DFT results

Compound & Functional & Remark & Result \\
\hline
Cu$_{2}$SiS$_{3}$(010)/CdCN$_{2}$(01$\bar{1}$2) interface & r2SCAN+rVV10 & - & interfacial work of separation 1.11 J/m^2; shortest distance across the interface 1.82 Å; interfacial dipole energy 1.56 eV \\
P-4m2 CdZnTe2(112) [zincblende (110)] on I-42d ZnSnSb2(110), fit 2 & r2SCAN+rVV10 & - & interfacial work of separation 0.98 J/m^2; minimum film–substrate interatomic distance 2.61 Å; dipole at the interface 0.02 eV \\
Pm-3m Ni3Ge(111) on Pm-3m PdCu3(111) & r2SCAN+rVV10 & - & interfacial work of separation 3.81 J/m^2; shortest distance across the interface 2.46 Å; Φ(Ni$_{3}$Ge) − Φ(PdCu$_{3}$) -0.05 eV \\
Fd-3m LaNi2(100) on P63/mmc MnAs(10-10) & r2SCAN+rVV10 & - & interfacial work of separation 2.48 J/m^2; shortest distance across the interface 2.25 Å; Φ(LaNi$_{2}$) − Φ(MnAs) -1.46 eV \\
NiGe(011) with a Ti(0001) overlayer & r2SCAN+rVV10 & this method failed its lab check & interfacial work of separation 3.82 J/m^2; work of adhesion W$_{ad}$ (at most 2γ_metal) 3.82 J/m^2; equilibrium contact angle 54 ° \\
Pm-3m FeRh(110) on P63/mmc Al5C3N(0001) & r2SCAN+rVV10 & this method failed a lab check: work of separation & interfacial work of separation 1.82 J/m^2 \\
Cu(111)/TbHg(111) interface & r2SCAN+rVV10 & - & interfacial work of separation 2.42 J/m^2; shortest distance across the interface 2.57 Å; Φ(Cu) − Φ(TbHg) 1.08 eV \\
As$_{2}$Te$_{3}$(201)/WS$_{2}$(0001) interface & r2SCAN+rVV10 & - & interfacial work of separation 0.23 J/m^2; shortest distance across the interface 3.38 Å; interfacial dipole energy -0.07 eV \\
LiF(110) with a Rh(111) overlayer & r2SCAN+rVV10 & this method failed a lab check: a work of adhesion's change between two substrates & interfacial work of separation 0.71 J/m^2; work of adhesion W$_{ad}$ (at most 2γ_metal) 0.71 J/m^2; equilibrium contact angle 137 ° \\
RuO$_{2}$(110) with a Ta(110) overlayer & r2SCAN+rVV10 & this method failed its lab check & interfacial work of separation 4.85 J/m^2; work of adhesion W$_{ad}$ (at most 2γ_metal) 4.85 J/m^2; equilibrium contact angle 46 ° \\
La$_{3}$TaO$_{7}$(100)/Sr$_{2}$ZnN$_{2}$(001) interface & r2SCAN+rVV10 & - & interfacial work of separation 1.12 J/m^2; shortest distance across the interface 2.44 Å; interfacial dipole energy -0.47 eV \\
P63mc CdS(0001)A on P-3m1 Ge2As2Te5(0001) & r2SCAN+rVV10 & - & interfacial work of separation 0.40 J/m^2; shortest distance across the interface 3.16 Å; interfacial dipole energy 0.50 eV \\